DFT results

the Ir3Zn7 (010) surface (C2/m) (7.7 Å slab) was studied in PBEsol, where its density of electronic states g(E) within roughly 0.2 eV on either side of the Fermi level equals 0.388 states/eV per atom.
Neutral antisite indium on the rhodium sublattice in Zr2Rh2In (P4/mbm) (30-atom cell, chemical potentials of the pure elements) was studied in PBEsol (remark: doubtful), where its ΔEf equals 1.3 eV.
A lanthanum atom occupying a zirconium lattice site (site 2 of 2) in ZrSnS3Se (P3m1) (sublattice concentration 1/6) was studied in r2SCAN+D3(BJ), where its ⟨dNN⟩ (dopant site, 6-fold coordination) equals 3.006 Å and its per-atom volume change ΔV/V0 equals 0.378 %.
Within PBEsol, Fe3As (P63/mmc) is found to have an atomic volume of 11 Å3/atom.
A niobium atom occupying a lanthanum lattice site in orthorhombic LaGaO3 (Pnma) (sublattice concentration 1/8) was studied in r2SCAN (remark: doubtful: it includes the strain energy of another functional's geometry), where its energy of substitution equals 6.1 eV.
Within r2SCAN, the (110) surface of Ca4ZnAl (P4/mmm) (5.2 Å film) is found to have a computed electronic band gap of 0.0 eV.
the Au3Zn (11-20) surface (P-6m2) (4.4 Å slab) was studied in PBEsol, where its density of electronic states g(E) within roughly 0.2 eV on either side of the Fermi level equals 0.357 states/eV per atom.
Sc6As2PSb2Bi (C2/m) was studied in PET-MAD-S 1.6 (machine-learned potential), where its enthalpy of formation equals -1.3 eV/atom.